First-principles data

- IrN2 (iridium pernitride) (space group P21/c), at a temperature of 300 K: r²SCAN lattice contribution to the thermal conductivity 130 W m⁻¹ K⁻¹, lattice thermal conductivity κ_pure of isotopically pure material 140 W m⁻¹ K⁻¹, lattice thermal conductivity at a grain size of 100 nm 39 W m⁻¹ K⁻¹, lattice thermal diffusivity (D_lat) 50 mm²/s, CV 2.72 MJ/(m³ K), Cv-weighted anharmonic phonon linewidth as % of frequency 0.21
- BeSiAsP (space group Cc): r²SCAN with spin–orbit coupling intrinsic conductivity normalised by the scattering time τ along the axis of highest σ at 600 K 3.5e-05 ×10¹⁸ per Ω m s, intrinsic conductivity normalised by the scattering time τ along the axis of highest σ at 900 K 0.0046 ×10¹⁸ per Ω m s, undoped σ/τ along the second-best conducting axis at 600 K 2.8e-05 ×10¹⁸ per Ω m s, undoped σ/τ along the second-best conducting axis at 900 K 0.0039 ×10¹⁸ per Ω m s, relaxation-time-normalized conductivity at 600 K (undoped, third-highest principal value) 2.3e-05 ×10¹⁸ per Ω m s, relaxation-time-normalized conductivity at 900 K (undoped, third-highest principal value) 0.0032 ×10¹⁸ per Ω m s
- Ca2MgRuO6 (space group P21/c): r²SCAN rms atomic displacement of calcium per Cartesian direction at 298 K 0.086 Å, rms atomic displacement of magnesium per Cartesian direction at 298 K 0.069 Å, rms atomic displacement of ruthenium per Cartesian direction at 298 K 0.056 Å, rms atomic displacement of oxygen per Cartesian direction at 298 K 0.082 Å
- ordered HgGeAs0.5P1.5 (space group C2), electrons: HSE06 with spin–orbit coupling thermoelectric power at 300 K and a carrier density of 1e+18 cm⁻³ -122 μV/K, thermoelectric power at 300 K and a carrier density of 1e+19 cm⁻³ -38 μV/K
- Ca2ZnAsP (space group Cmc21): r²SCAN stiffness matrix element C11 134 GPa, stiffness matrix element C12 35.3 GPa, stiffness matrix element C13 32.3 GPa, stiffness matrix element C22 96.1 GPa, stiffness matrix element C23 35.4 GPa, stiffness matrix element C33 79.8 GPa
- BaAlGeF (space group P4/nmm): r²SCAN rms atomic displacement of barium per Cartesian direction at 0 K 0.039 Å, rms atomic displacement of aluminum per Cartesian direction at 0 K 0.055 Å, rms atomic displacement of germanium per Cartesian direction at 0 K 0.043 Å, rms atomic displacement of fluorine per Cartesian direction at 0 K 0.065 Å
- K2PtC2 (space group P-3m1): r²SCAN frequency ω of the strongest infrared-active mode 552 cm⁻¹, maximum IR mode intensity 198 km/mol, sum of infrared (IR) band intensities 505 km/mol, highest longitudinal-optic (LO) polar mode frequency 558 cm⁻¹
- CaF2 (calcium fluoride) (space group Fm-3m), electrons: r²SCAN with spin–orbit coupling thermoelectric power at 300 K and a carrier density of 1e+18 cm⁻³ -420 μV/K, thermoelectric power at 300 K and a carrier density of 1e+19 cm⁻³ -228 μV/K, thermoelectric power at 300 K and a carrier density of 1e+20 cm⁻³ -76 μV/K